Computed values

At the r2SCAN+SOC level, Ca₄Mg₄Sn₃Ge (space group I4mm) shows a ΔE_mix vs. P4/nmm CaMgSn and P4/nmm CaMgGe of 9.972 meV atom⁻¹.